Relaxed structures from a DFT study of Bi on As's site at the Ga core of the Frank partial of vacancy type in GaAs (F-43m)

They can include metastable forms and reference structures, such as a clean host or a free molecule. Learned potentials proposed many of the starting structures, and made any amorphous part.

The defect in the dipole's cell (As307BiGa308), relaxed in r2SCAN:
616
Lattice="21.3215 -21.2769 -1.8854 20.0624 21.2769 1.9412 0 0 16.0337" pbc="T T T"
As 23.97 -11.876 0.05
Ga 26.29 -11.043 0.029
As 26.299 -8.585 0.033
Ga 28.557 -7.634 0.023
As 33.07 -7.459 0.026
Ga 7.865 -6.638 0.043
As 28.537 -5.23 0.039
Ga 24.013 -4.545 0.044
As 7.915 -4.169 0.031
As 35.282 -3.737 0.048
Ga 10.279 -3.617 -0.032
Ga 3.353 -2.955 0.03
As 3.497 -0.471 0.042
As 37.711 -0.355 0.049
As 19.105 -18.343 0.09
Ga 21.492 -17.58 0.093
As 21.582 -15.117 0.072
Ga 23.94 -14.339 0.06
Ga 16.948 -14.098 0.077
As 17.002 -11.633 0.07
Ga 19.347 -10.948 0.064
Ga 12.43 -10.401 0.077
As 19.38 -8.498 0.062
As 12.446 -7.947 0.089
Ga 21.702 -7.755 0.052
Ga 14.815 -7.39 0.058
Ga 35.274 -6.265 0.051
As 21.71 -5.309 0.053
As 14.848 -4.959 0.06
Ga 17.194 -4.328 0.066
Ga 30.578 -3.887 0.067
Ga 37.639 -2.852 0.054
As 24.063 -2.108 0.057
As 17.244 -1.91 0.088
Ga 19.557 -1.171 0.067
Ga 12.702 -0.596 0.094
Ga 29.645 -1.682 0.234
Ga 26.289 -1.176 0.165
Ga 14.956 2.116 0.215
As 12.6 1.736 0.868
Ga 9.473 7.564 1.784
As 7.359 6.181 1.938
As 14.093 7.65 1.923
As 9.534 10.021 1.874
As 16.307 11.024 1.949
Ga 11.686 11.329 1.908
Ga 27.459 -14.294 2.035
As 27.474 -11.794 2.04
Ga 29.692 -10.643 2.02
As 29.776 -8.185 2.043
Ga 25.155 -7.771 2.038
As 25.154 -5.318 2.044
Ga 27.414 -4.397 2.026
As 4.505 -3.834 2.032
Ga 6.894 -3.165 2.033
As 7.173 -0.652 2.023
As 34.072 -0.307 2.045
Ga 4.813 0.318 2.02
Ga 31.898 1.023 2.045
As 22.984 1.184 2.05
As 4.968 2.818 2.01
As 32.164 3.498 2.031
Ga 7.376 3.606 2.017
Ga 34.549 4.04 2.026
As 25.294 4.389 2.034
As 18.537 4.524 2.043
Ga 27.647 4.931 2.018
Ga 20.824 5.306 2.026
As 34.654 6.525 2.013
As 27.725 7.364 2.004
As 20.844 7.745 1.992
Ga 30.103 7.868 2.007
Ga 23.157 8.485 1.995
Ga 16.336 8.582 1.962
As 30.124 10.325 1.998
As 23.186 10.928 1.981
Ga 25.526 11.607 1.988
Ga 18.612 11.866 1.963
As 25.562 14.054 1.977
As 18.637 14.322 1.954
Ga 20.976 15.106 1.965
As 21.045 17.566 1.958
As 22.68 -18.407 2.102
Ga 17.939 -17.49 2.094
As 25.117 -15.15 2.067
As 18.063 -15.01 2.08
Ga 20.424 -14.277 2.077
As 20.48 -11.814 2.067
As 13.547 -11.332 2.071
Ga 22.816 -11.045 2.056
Ga 15.899 -10.714 2.074
As 22.843 -8.587 2.053
As 15.923 -8.265 2.074
As 8.959 -7.564 2.054
Ga 18.27 -7.622 2.067
Ga 11.308 -6.962 2.063
Ga 31.911 -6.814 2.05
As 18.295 -5.186 2.071
As 11.324 -4.479 2.07
Ga 20.608 -4.454 2.06
As 31.919 -4.312 2.057
Ga 13.733 -4.114 2.065
Ga 34.065 -2.944 2.052
As 20.669 -2.016 2.071
As 27.718 -1.957 2.065
As 13.705 -1.72 2.074
Ga 22.967 -1.245 2.062
Ga 16.082 -1.076 2.079
Ga 38.952 0.454 2.051
As 16.255 1.314 2.091
Ga 25.281 1.99 2.051
Ga 18.521 2.094 2.061
Ga 13.995 5.257 2.127
As 11.571 4.741 2.539
As 12.743 1.495 3.384
As 10.849 6.879 3.661
Ga 12.896 8.275 3.904
As 12.891 10.708 3.921
As 15.15 14.247 3.942
As 17.504 17.598 3.948
As 19.97 20.877 3.948
Ga 26.277 -11.042 4.045
As 26.287 -8.582 4.046
As 12.448 -7.935 4.045
Ga 28.522 -7.59 4.028
As 28.508 -5.191 4.036
Ga 24.016 -4.542 4.05
Ga 30.564 -3.885 4.035
Ga 3.354 -2.959 4.028
As 3.502 -0.475 4
Ga 1.163 0.397 3.995
As 30.537 0.505 4.038
Ga 35.364 0.515 4.038
As 26.399 1.161 4.047
Ga 15.039 2.108 4.026
As 8.554 2.612 4.046
As 35.62 3.048 4.033
Ga 3.749 3.65 3.996
As 28.737 4.125 4.043
As 21.912 4.458 4.039
Ga 31.124 4.493 4.043
Ga 17.43 5.347 4.044
As 31.21 6.948 4.019
Ga 33.575 7.485 4.02
As 24.268 7.638 4.005
As 17.438 7.779 3.985
Ga 26.61 8.28 3.987
Ga 19.733 8.588 3.997
As 26.641 10.714 3.986
As 19.748 11.036 3.974
Ga 29.015 11.254 3.999
Ga 15.13 11.769 3.951
Ga 22.073 11.802 3.981
As 22.12 14.257 3.971
Ga 24.474 14.971 3.982
Ga 17.467 15.129 3.955
Ga 19.872 18.4 3.957
As 19.109 -18.343 4.102
Ga 21.495 -17.583 4.106
As 21.581 -15.119 4.085
Ga 23.937 -14.342 4.074
Ga 16.945 -14.105 4.082
As 23.962 -11.877 4.063
As 17.002 -11.639 4.075
Ga 19.348 -10.949 4.072
Ga 12.436 -10.388 4.06
As 19.383 -8.499 4.069
Ga 21.706 -7.754 4.059
As 33.088 -7.487 4.052
Ga 14.813 -7.369 4.084
Ga 7.858 -6.634 4.059
Ga 35.281 -6.269 4.059
As 21.714 -5.309 4.061
As 14.838 -4.933 4.093
Ga 17.188 -4.324 4.076
As 7.9 -4.162 4.063
As 35.289 -3.74 4.053
Ga 37.644 -2.851 4.064
As 24.105 -2.107 4.055
As 17.237 -1.906 4.069
Ga 29.55 -1.697 4.05
Ga 19.546 -1.163 4.062
Ga 26.37 -1.22 4.069
Ga 12.705 -0.788 4.133
As 37.713 -0.354 4.055
Ga 8.246 0.111 4.148
As 19.557 1.267 4.093
Ga 21.855 2.024 4.052
As 15.171 4.5 4.086
Ga 24.214 5.212 4.051
Ga 10.268 -3.641 4.176
Ga 11.029 3.087 4.252
As 10.35 -1.223 4.816
Ga 28.616 1.835 4.8
Ga 9.562 7.315 5.788
As 9.605 9.86 5.836
As 7.348 6.142 5.901
As 13.995 7.518 5.936
Ga 11.692 11.295 5.93
Ga 27.494 -14.314 6.047
As 27.49 -11.808 6.035
Ga 29.719 -10.676 5.956
As 29.78 -8.197 6.003
Ga 31.897 -6.789 6.037
Ga 27.417 -4.388 6.045
As 31.893 -4.274 6.045
As 4.469 -3.849 6.042
As 27.752 -1.955 6.044
As 34.127 -0.335 6.048
Ga 4.665 0.338 6.03
Ga 31.934 0.878 6.04
Ga 25.222 1.922 6.039
As 4.952 2.82 6
As 32.155 3.419 6.03
Ga 7.376 3.597 6.018
Ga 34.528 4.025 6.034
As 25.34 4.351 6.028
Ga 27.67 5.067 6.025
Ga 20.804 5.298 6.042
As 34.65 6.513 6.026
As 27.709 7.464 6.012
As 20.855 7.74 5.998
Ga 30.104 7.894 6.015
Ga 16.249 8.513 5.979
Ga 23.163 8.496 6.003
As 30.131 10.344 6.007
As 23.186 10.934 5.989
As 16.284 10.976 5.96
Ga 25.532 11.589 5.996
Ga 18.592 11.843 5.974
As 25.562 14.041 5.99
As 18.628 14.306 5.962
Ga 20.97 15.097 5.971
As 21.044 17.56 5.961
As 22.691 -18.406 6.115
Ga 17.936 -17.488 6.101
As 25.136 -15.149 6.075
As 18.06 -15.008 6.089
Ga 20.42 -14.276 6.086
As 20.478 -11.812 6.077
As 13.537 -11.312 6.077
Ga 22.813 -11.042 6.067
Ga 15.898 -10.727 6.078
As 22.843 -8.583 6.064
As 15.925 -8.283 6.076
Ga 25.152 -7.763 6.051
As 8.972 -7.57 6.061
Ga 18.269 -7.627 6.074
Ga 11.357 -7.091 6.077
As 25.156 -5.311 6.053
As 18.292 -5.192 6.076
As 11.409 -4.664 6.083
Ga 20.604 -4.458 6.065
Ga 13.744 -4.012 6.1
Ga 6.836 -3.166 6.064
Ga 34.074 -2.953 6.054
As 20.657 -2.023 6.067
As 13.849 -1.568 6.142
Ga 22.969 -1.256 6.054
Ga 16.196 -1.033 6.087
As 6.923 -0.637 6.084
Ga 38.963 0.453 6.059
As 22.943 1.172 6.05
As 16.053 1.369 6.133
Ga 18.383 2.113 6.079
As 18.505 4.538 6.07
Ga 13.899 5.07 6.072
As 12.11 3.427 6.386
As 10.38 -1.188 7.342
Ga 28.616 1.837 7.272
As 10.71 6.85 7.842
Ga 12.835 8.187 7.936
As 12.884 10.646 7.934
Ga 26.29 -11.043 8.044
As 26.296 -8.585 8.049
Ga 28.546 -7.623 8.023
As 33.083 -7.474 8.038
As 28.521 -5.213 8.038
As 7.915 -4.169 8.049
Ga 10.278 -3.618 7.985
Ga 3.354 -2.956 8.047
Ga 29.552 -1.699 8.023
Ga 26.366 -1.215 8.013
Ga 8.332 0.207 7.964
Ga 1.161 0.398 8.035
As 30.535 0.506 8.039
As 26.4 1.165 8.031
As 19.563 1.261 8.05
As 8.586 2.818 8.046
As 35.619 3.046 8.037
Ga 3.769 3.651 8.005
As 28.736 4.131 8.012
As 21.919 4.456 8.038
Ga 31.125 4.494 8.013
Ga 24.219 5.21 8.006
As 31.21 6.949 8.016
Ga 33.572 7.5 8.023
As 24.266 7.636 8.009
As 17.446 7.78 7.982
Ga 26.608 8.277 8.033
Ga 19.739 8.586 7.992
As 26.638 10.71 8.012
As 19.748 11.033 7.981
Ga 29.009 11.252 8.011
Ga 15.115 11.752 7.957
Ga 22.071 11.797 7.992
As 15.149 14.238 7.951
As 22.11 14.251 7.981
Ga 24.46 14.96 7.987
Ga 17.468 15.126 7.963
As 17.51 17.598 7.955
Ga 19.882 18.403 7.965
As 19.997 20.88 7.956
As 19.105 -18.342 8.108
Ga 21.492 -17.579 8.11
As 21.582 -15.117 8.089
Ga 23.94 -14.338 8.076
Ga 16.948 -14.097 8.093
As 23.97 -11.875 8.066
As 17.003 -11.633 8.086
Ga 19.348 -10.947 8.081
Ga 12.429 -10.402 8.094
As 19.381 -8.497 8.079
As 12.445 -7.947 8.106
Ga 21.704 -7.752 8.069
Ga 14.814 -7.39 8.075
Ga 7.864 -6.638 8.06
Ga 35.28 -6.267 8.065
As 21.711 -5.307 8.068
As 14.847 -4.959 8.077
Ga 24.012 -4.54 8.055
Ga 17.192 -4.328 8.082
Ga 30.566 -3.888 8.056
As 35.289 -3.739 8.061
Ga 37.644 -2.852 8.07
As 24.103 -2.105 8.053
As 17.237 -1.91 8.102
Ga 19.547 -1.17 8.077
Ga 12.7 -0.598 8.112
As 3.497 -0.471 8.059
As 37.714 -0.355 8.064
Ga 35.365 0.513 8.059
Ga 21.859 2.022 8.052
As 15.111 4.519 8.118
Ga 17.386 5.35 8.08
Ga 14.956 2.116 8.233
Ga 10.733 4.347 8.164
As 12.603 1.733 8.886
Ga 9.475 7.558 9.799
As 14.094 7.649 9.943
As 9.539 10.013 9.886
Ga 11.692 11.318 9.922
Ga 29.692 -10.642 10.024
As 29.776 -8.185 10.035
Ga 31.91 -6.813 10.045
Ga 27.413 -4.397 10.041
As 31.919 -4.311 10.039
As 4.505 -3.834 10.05
As 27.718 -1.958 10.009
Ga 22.967 -1.245 10.05
As 7.172 -0.653 10.04
Ga 4.813 0.317 10.038
Ga 31.898 1.022 10.032
Ga 25.281 1.989 10.03
As 4.969 2.818 10.027
As 32.164 3.498 10.028
Ga 7.376 3.604 10.034
Ga 34.549 4.04 10.037
As 25.294 4.389 10.028
Ga 27.646 4.931 10.038
Ga 20.824 5.306 10.042
As 7.359 6.179 9.954
As 34.655 6.525 10.029
As 27.725 7.364 10.022
As 20.844 7.745 10.009
Ga 30.102 7.868 10.025
Ga 23.157 8.485 10.014
Ga 16.337 8.582 9.98
As 30.123 10.325 10.016
As 23.186 10.928 9.999
As 16.308 11.023 9.968
Ga 25.526 11.607 10.006
Ga 18.613 11.866 9.982
As 25.562 14.054 9.995
As 18.638 14.322 9.973
Ga 20.977 15.106 9.984
As 21.045 17.565 9.976
As 22.679 -18.407 10.119
Ga 17.936 -17.49 10.11
As 25.117 -15.15 10.083
As 18.062 -15.011 10.097
Ga 20.423 -14.277 10.094
Ga 27.459 -14.294 10.05
As 20.479 -11.814 10.084
As 27.475 -11.794 10.054
As 13.546 -11.335 10.087
Ga 22.816 -11.046 10.073
Ga 15.898 -10.716 10.09
As 22.843 -8.587 10.07
As 15.922 -8.266 10.091
Ga 25.154 -7.771 10.056
As 8.958 -7.565 10.072
Ga 18.269 -7.623 10.083
Ga 11.308 -6.963 10.081
As 25.153 -5.318 10.055
As 18.294 -5.187 10.087
As 11.324 -4.48 10.086
Ga 20.608 -4.454 10.075
Ga 13.733 -4.116 10.083
Ga 6.894 -3.166 10.051
Ga 34.065 -2.944 10.058
As 20.669 -2.017 10.068
As 13.705 -1.721 10.092
Ga 16.082 -1.077 10.097
As 34.072 -0.307 10.052
Ga 38.952 0.455 10.068
As 22.984 1.184 10.055
As 16.257 1.314 10.108
Ga 18.522 2.095 10.078
As 18.537 4.524 10.06
Ga 13.995 5.256 10.146
As 11.572 4.74 10.557
As 12.746 1.495 11.403
As 10.849 6.878 11.679
Ga 29.64 -1.681 11.841
Ga 26.292 -1.182 11.916
Ga 12.896 8.275 11.923
As 12.891 10.708 11.941
Ga 28.532 -7.6 12.027
As 28.523 -5.207 12.036
Ga 30.575 -3.883 12.025
Ga 3.354 -2.959 12.045
As 3.501 -0.475 12.017
Ga 1.162 0.397 12.012
As 30.562 0.525 12.027
Ga 35.361 0.515 12.05
As 26.382 1.188 12.032
Ga 15.042 2.108 12.044
As 35.616 3.048 12.047
Ga 3.748 3.65 12.012
As 31.209 6.937 12.034
Ga 33.573 7.481 12.036
As 24.27 7.628 12.019
As 17.439 7.779 12.004
Ga 26.611 8.278 12.005
Ga 19.734 8.587 12.015
As 26.641 10.712 12.004
As 19.748 11.035 11.992
Ga 29.015 11.252 12.017
Ga 15.13 11.769 11.969
Ga 22.074 11.8 12
As 15.149 14.247 11.96
As 22.12 14.256 11.99
Ga 24.473 14.97 12
Ga 17.467 15.129 11.973
As 17.504 17.598 11.965
Ga 19.872 18.4 11.975
As 19.969 20.877 11.965
As 19.106 -18.344 12.118
Ga 21.493 -17.584 12.123
As 21.58 -15.12 12.101
Ga 23.937 -14.343 12.09
Ga 16.942 -14.108 12.099
As 23.962 -11.879 12.079
As 17 -11.642 12.091
Ga 19.346 -10.952 12.088
Ga 26.277 -11.042 12.06
Ga 12.435 -10.391 12.076
As 26.29 -8.583 12.061
As 19.38 -8.501 12.085
As 12.448 -7.936 12.061
Ga 21.703 -7.758 12.076
As 33.076 -7.472 12.064
Ga 14.813 -7.37 12.101
Ga 7.858 -6.635 12.076
Ga 35.275 -6.266 12.073
As 21.713 -5.312 12.076
As 14.839 -4.933 12.11
Ga 24.016 -4.548 12.061
Ga 17.19 -4.325 12.093
As 7.9 -4.162 12.08
As 35.282 -3.738 12.067
Ga 37.638 -2.851 12.08
As 24.066 -2.11 12.05
As 17.244 -1.906 12.083
Ga 19.556 -1.165 12.072
As 37.71 -0.354 12.07
As 19.561 1.265 12.107
Ga 21.859 2.022 12.063
As 8.555 2.612 12.063
As 28.734 4.111 12.061
As 15.173 4.5 12.104
As 21.914 4.456 12.053
Ga 31.122 4.478 12.053
Ga 24.219 5.198 12.06
Ga 17.433 5.346 12.063
Ga 10.268 -3.642 12.193
Ga 12.707 -0.789 12.151
Ga 8.247 0.111 12.164
Ga 11.03 3.087 12.269
As 10.351 -1.223 12.832
Ga 28.612 1.812 12.811
Ga 9.559 7.322 13.804
As 9.6 9.87 13.849
As 7.347 6.144 13.917
Ga 11.686 11.307 13.945
Ga 29.718 -10.671 13.973
As 29.776 -8.192 14.02
Ga 4.665 0.338 14.047
As 4.952 2.82 14.016
As 32.15 3.406 14.047
Ga 7.376 3.598 14.035
As 25.342 4.343 14.045
Ga 27.672 5.06 14.042
As 34.647 6.508 14.043
As 13.993 7.52 13.955
As 27.71 7.458 14.029
As 20.857 7.736 14.015
Ga 30.105 7.885 14.032
Ga 16.248 8.514 13.997
Ga 23.167 8.486 14.02
As 30.131 10.338 14.024
As 23.187 10.927 14.006
As 16.282 10.977 13.978
Ga 25.532 11.587 14.013
Ga 18.591 11.843 13.991
As 25.562 14.04 14.007
As 18.627 14.306 13.98
Ga 20.969 15.097 13.989
As 21.043 17.56 13.979
As 22.691 -18.406 14.131
Ga 17.933 -17.491 14.119
As 25.136 -15.149 14.092
As 18.057 -15.011 14.106
Ga 20.417 -14.28 14.102
Ga 27.493 -14.312 14.064
As 20.473 -11.818 14.094
As 27.489 -11.806 14.052
As 13.536 -11.315 14.094
Ga 22.807 -11.052 14.083
Ga 15.897 -10.729 14.095
As 22.833 -8.597 14.081
As 15.924 -8.285 14.093
Ga 25.141 -7.782 14.068
As 8.973 -7.572 14.077
Ga 18.268 -7.628 14.091
Ga 11.358 -7.091 14.093
Ga 31.886 -6.772 14.054
As 25.137 -5.339 14.07
As 18.292 -5.193 14.093
As 11.41 -4.664 14.1
Ga 20.606 -4.46 14.081
Ga 27.412 -4.487 14.062
As 31.875 -4.252 14.062
Ga 13.746 -4.012 14.117
As 4.469 -3.849 14.058
Ga 6.836 -3.166 14.081
Ga 34.066 -2.955 14.071
As 20.659 -2.025 14.083
Bi 27.834 -1.861 14.061
Ga 22.968 -1.251 14.071
Ga 16.203 -1.035 14.104
As 6.924 -0.637 14.101
As 34.133 -0.341 14.065
Ga 38.959 0.452 14.076
Ga 31.94 0.859 14.056
As 22.941 1.173 14.067
Ga 25.221 1.913 14.056
Ga 18.388 2.11 14.096
Ga 34.523 4.02 14.051
As 18.509 4.535 14.087
Ga 13.901 5.073 14.09
Ga 20.808 5.294 14.059
As 13.855 -1.568 14.159
As 16.057 1.367 14.15
As 12.109 3.433 14.403
Ga 28.612 1.814 15.295
As 10.382 -1.188 15.359
As 10.706 6.856 15.86
Ga 8.334 0.207 15.98
Ga 3.768 3.652 16.021
As 28.734 4.117 16.028
Ga 31.123 4.48 16.036
Ga 24.225 5.197 16.031
As 31.209 6.939 16.035
Ga 33.57 7.496 16.04
As 24.268 7.626 16.029
As 17.447 7.779 15.998
Ga 12.831 8.195 15.953
Ga 26.609 8.275 16.049
Ga 19.74 8.585 16.008
As 12.877 10.656 15.951
As 26.638 10.708 16.029
As 19.748 11.032 15.997
Ga 29.01 11.25 16.026
Ga 15.11 11.755 15.973
Ga 22.072 11.795 16.007
As 15.143 14.241 15.968
As 22.11 14.249 15.997
Ga 24.46 14.959 16.004
Ga 17.463 15.127 15.98
As 17.505 17.599 15.972
Ga 19.878 18.403 15.981
As 19.994 20.88 15.973
Ga 1.16 0.398 16.052
As 30.561 0.526 16.084
Ga 35.361 0.513 16.081
As 26.383 1.193 16.08
As 19.567 1.259 16.07
Ga 21.863 2.019 16.075
As 8.586 2.82 16.062
As 35.615 3.045 16.057
As 15.113 4.519 16.134
As 21.922 4.453 16.057
Ga 17.388 5.349 16.096
Ga 10.731 4.352 16.181
